Simulation summary

Q: What does EAM (force field) give for W2CuAl5 (P4/mmm)?
A: The volume is 16.2 Å³/atom.